SiOCH, modeled as methylated amorphous SiO₂ with 2.8 Si-CH₃ and 1.4 OH per nm², (benzene)(1,3-cyclohexadiene)ruthenium adsorbed on a full inhibitor layer of (dimethylamino)trimethylsilane (bound by SiMe3(NMe2) + H* → SiC3H9* + C2H7N; 0.7 per nm²), 1.45 nm² surface unit cell; transition-state theory on rev-vdW-DF2//r2SCAN+rVV10 (remark: not checked against measurements; one patch of a glass that a learned potential made; the slab may have a lower form; with estimated vibrations); log10[k_des,mol (s⁻¹)] at 150 °C: 12.4
bare W(110) slab, Mo(CO)6 adsorbed on a full inhibitor layer of benzenethiol (bound by PhSH → C6H5* + S* + ½ H2; 2.0 per nm²), less one molecule per cell,, 1.48 nm² surface unit cell; transition-state theory on r2SCAN+rVV10 (remark: not checked against measurements; with estimated vibrations); log10[k_des,mol (s⁻¹)] at 150 °C: 11.5
bare Ru(0001), tricarbonyl(2,3-dimethylbutadiene)ruthenium adsorbed on a full inhibitor layer of butylphosphonic acid (bound by BuPO3H2 → PC4H10O3* + ½ H2; 5.7 per nm²), 1.57 nm² cell; transition-state theory on r2SCAN+rVV10 (remark: not checked against measurements; the reference layer relaxed to a lower form; with estimated vibrations); log10[k_des,mol (s⁻¹)] at 150 °C: 12.6
amorphous Si₃N₄ with 4.3×10¹⁴ cm⁻² NH₂ and 4.3×10¹⁴ cm⁻² NH, (benzene)(1,3-cyclohexadiene)ruthenium adsorbed on a full inhibitor layer of acetylacetone (enol) (bound by Hacac + NH2* → C5H7O2* + NH3; 3.4 per nm²), 1.16 nm² surface unit cell; transition-state theory on HSE06-D3(BJ)//r2SCAN+rVV10 (remark: not checked against measurements; one patch of a glass that a learned potential made; the slab has a lower form; with estimated vibrations); log10[k_des,mol (s⁻¹)] at 150 °C: 11.6; log10[k_des,mol (s⁻¹)] at 250 °C: 12.8
bare Mo(110) slab, dicarbonyl(methylcyclopentadienyl)(nitrosyl)molybdenum adsorbed on a full inhibitor layer of butanethiol (bound by BuSH → C4H9S* + ½ H2; 5.9 per nm²), less one molecule per cell,, 1.54 nm² surface unit cell; transition-state theory on r2SCAN+rVV10 (remark: not checked against measurements; it binds more strongly between the inhibitors; with estimated vibrations); log10[k_des,mol (s⁻¹)] at 150 °C: 11.9
Si(100)-(2×1), with one H on each dimer atom, SiHCl3 adsorbed, 1.18 nm² cell; transition-state theory on optB88-vdW//r2SCAN+rVV10 (remark: not checked against measurements); log10[k_des,mol (s⁻¹)] at 150 °C: 12.2; log10[k_des,mol (s⁻¹)] at 250 °C: 12.9
bare TiN(100), tricarbonyl(trimethylenemethane)ruthenium adsorbed on a full inhibitor layer of acetic acid (bound by AcOH → C2H3O2* + ½ H2; 5.6 per nm²), 1.78 nm² cell; transition-state theory on optB88-vdW//r2SCAN+rVV10 (remark: not checked against measurements; with estimated vibrations); log10[k_des,mol (s⁻¹)] at 150 °C: 11.6; log10[k_des,mol (s⁻¹)] at 250 °C: 12.8
amorphous HfO₂ with 6.7×10¹⁴ OH/cm², (cyclopentadienyl)tris(dimethylamido)hafnium adsorbed on a full inhibitor layer of isopropanol (bound by iPrOH + OH* → C3H7O* + H2O; 5.0 per nm²), less one molecule per cell,, 1.19 nm² surface unit cell; transition-state theory on ωB97M-V//r2SCAN+rVV10 (remark: not checked against measurements; one patch of a glass that a learned potential made; with estimated vibrations); log10[k_des,mol (s⁻¹)] at 150 °C: 10.8; log10[k_des,mol (s⁻¹)] at 250 °C: 12.4